A defect pair of C substituting for O and Ga substituting for Al (CO–GaAl) in alpha-aluminium oxide (charge -1, spin 1/2, about C1 symmetry, nucleus: O with 4 Al at 1.86 to 1.94 Å, 2.87 Å from the atom with the most spin) was studied in HSE, where its isotropic ¹⁷O hyperfine coupling a equals -9.07 MHz, its axial ¹⁷O hyperfine coupling b (A∥ = a + 2b) equals -2.51 MHz, its quadrupole coupling eQVzz/h of ¹⁷O equals 2.24 MHz, its field-gradient asymmetry η equals 0.72, its net spin on the atom (in its Voronoi cell) equals 0.015 electrons and its net s spin on the atom (in its PAW sphere) equals 0.001 electrons.
A defect pair of Lu substituting for Hf and Ti substituting for Hf (LuHf–TiHf) in baddeleyite-type hafnium dioxide (charge +2, spin 3/2, about C1 symmetry, nucleus: O with 2 Hf at 2.12 to 2.23 Å and 1 Lu at 2.29 Å, 5.08 Å from the atom with the most spin) was studied in r²SCAN on HSE06 geometries (remark: in a test radical the isotropic part was over 25% off the all-electron value), where its isotropic ¹⁷O hyperfine coupling a equals -26.5 MHz and its axial ¹⁷O hyperfine coupling b (A∥ = a + 2b) equals -32.8 MHz.